Calculated properties

RPBE on rescaled r²SCAN geometries predicts that Ar trapped at a vacancy of Co in CoAl (space group Pm-3m) (Ar next to 8 Al and 6 Co) (remark: not checked against measurements; run without spin, though r2SCAN would give the crystal moments; the small cell strains the interstitial, raising its energy) has a binding energy E<sub>b</sub> between the vacancy and the Ar interstitial (zero-point vibrations omitted, positive if binding is favourable) of 4.99 eV and a trapping energy of interstitial argon at the vacancy (positive if trapping is favourable, including r2SCAN zero-point energy) of 5.02 eV.
RPBE on rescaled r²SCAN geometries predicts that Ar bound to the Ti vacancy in titanium aluminum nitride (TiAlN<sub>2</sub>) (space group I4<sub>1</sub>/amd, #141) (Ar, neighbour shell 6 N/7 Ti/5 Al, one Al sitting on an Ti site instead of its own) (remark: not checked against measurements; the small cell strains the interstitial, raising its energy; the lone vacancy reconstructs, with one Al atom moved from its own site to a site of Ti) has a binding energy E<sub>b</sub> between the vacancy and the Ar interstitial (zero-point vibrations omitted, positive if binding is favourable) of 4.83 eV and a trapping energy of interstitial argon at the vacancy (positive if trapping is favourable, including r2SCAN zero-point energy) of 4.83 eV.
RPBE on rescaled r²SCAN geometries gives Ar bound to the Si vacancy in iridium silicide (IrSi) (space group Pnma, #62) (Ar adjacent to 6 Ir and 2 Si) (remark: not checked against measurements; the small cell strains the interstitial, raising its energy) a binding energy E<sub>b</sub> between the vacancy and the Ar interstitial (zero-point vibrations omitted, positive if binding is favourable) of 2.94 eV and a trapping energy of interstitial argon at the vacancy (positive if trapping is favourable, including r2SCAN zero-point energy) of 2.94 eV.
PBEsol on rescaled r²SCAN geometries gives Ar trapped at a vacancy of Si in Ni2Si (space group Pnma) (Ar next to 10 Ni and 2 Si) (remark: not checked against measurements; the whole cell distorts with the interstitial, so it may depend much on the cell's size; the small cell strains the interstitial, raising its energy) a binding energy E<sub>b</sub> between the vacancy and the Ar interstitial (zero-point vibrations omitted, positive if binding is favourable) of 5.08 eV and a trapping energy of interstitial argon at the vacancy (positive if trapping is favourable, including r2SCAN zero-point energy) of 5.09 eV.
RPBE on rescaled r²SCAN geometries gives Ar bound to the Si vacancy in titanium silicide (TiSi<sub>2</sub>) (space group Fddd, #70) (Ar adjacent to 5 Ti and 9 Si) (remark: not checked against measurements; the small cell strains the interstitial, raising its energy) a binding energy E<sub>b</sub> between the vacancy and the Ar interstitial (zero-point vibrations omitted, positive if binding is favourable) of 4.44 eV and a trapping energy of interstitial argon at the vacancy (positive if trapping is favourable, including r2SCAN zero-point energy) of 4.44 eV.